PET-MAD-S 1.6 (machine-learned potential) predicts that the (110) surface of Ti3Cu2Ga in P4/mmm (7.9 Å film) has a surface energy of 1.83 J/m².

rev-vdW-DF2 gives trigonal Pt₄Cu₂Al₉ in P3m1, no. 156 a density of states within about 0.4 eV of the Fermi level of 0.200 states/eV per atom.

r²SCAN gives a Cr-for-Ta substitution (Cr_Ta) in M-GdTaO₄ (1 out of 4) a net spin moment of the cell of 29 μB and a largest spin moment on one atom of 6.942 μB.

GGA-PBEsol gives a neutral Zr monovacancy (V_Zr) in cubic Zr₄Co₇Ge₆ in Im3̄m, no. 229 (supercell size: 34 atoms, reference: pure elements) a defect formation energy of 3.67 eV.

PET-OMAD-S+D3(BJ) (machine-learned potential) gives a two-dimensional crystal of monoclinic InSb₃S₆ in P2₁/m, no. 11 (1-layer-thick film) an energy of formation of -0.29 eV per atom.

LDA gives a neutral P monovacancy (V_P) (site 2 of 2) in rhombohedral Ga₂Al₃P₂Sb₃ in R3m, no. 160 (40-site supercell) (remark: doubtful) a net spin moment of the cell of 0.002 μB and a largest spin moment on one atom of 0.000 μB.

PET-OMat-S (machine-learned potential) gives a neutral Te monovacancy (V_Te) (7-fold site) in monoclinic Cs₂BaSn₂Te₄ in C2/m, no. 12 (supercell size: 27 atoms, reference: pure elements) a defect formation energy of 1.93 eV.

r²SCAN predicts that a tetragonal MnFe₂PdNi₂(110) slab in P4/mmm, no. 123 (5.5 Å slab) has a density of states within about 0.2 eV of the Fermi level of 0.627 states/eV per atom, a spin polarisation near the Fermi level of -56.63 % and a largest spin moment on one atom of 4.139 μB.

HSE gives the (110) surface of LaAuSn in F-43m (12.2 Å film) a calculated band gap of 0.00 eV.

AM05 predicts that a Mo-for-vanadium substitution (Mo_V) in tetragonal BaV₂P₂ in I4/mmm, no. 139 (1 out of 10) has a density of states within about 0.4 eV of the Fermi level of 0.662 states/eV per atom.

HSEsol predicts that a hexagonal LaIrZn(112̄0) slab in P6̄m2, no. 187 (6.5 Å slab) has a density of states within about 0.2 eV of the Fermi level of 0.357 states/eV per atom.

GGA-PBEsol gives a neutral Zn interstitial (Znᵢ) in hexagonal Sr₂CuZn₂Sb₃ in P6₃/mmc, no. 194 (48-site supercell) a calculated gap between filled and empty levels of 0.000 eV.